First-principles data

DFT (PBE) predicts that the CoNiAl₂(100) surface in I4/mmm (4.1 Å film) has a work function of 4.74 eV.
DFT (PBEsol) gives the neutral Nᵢ defect in Zr₂CN in Pmmm (under +3% of biaxial strain in the (100) plane ({110} on the underlying cubic axes), 32-atom cell, from the pure elements) a formation energy of 1.81 eV.